Calculated properties

Ag2TeI4 (#87) (+0.8% biaxial strain in the (100) plane) was studied in hybrid DFT (HSE06), where its theoretical electronic band gap equals 2.47 eV.